r²SCAN gives LaY2Rh3C6 (C2) a mean nearest-neighbour (NN) distance of yttrium for a coordination number of 14 of 2.904 angstrom and a mean nearest-neighbour (NN) distance of lanthanum for a coordination number of 14 of 2.927 angstrom.